According to rev-vdW-DF2, SiBr(CH3)3 adsorbed on W(110) has a nearest surface W distance from adsorbate Br of 2.77 Å, a max. C-Si bond length (adsorbate) of 1.87 Å and a Si–Br bond length in the adsorbate of 2.35 Å.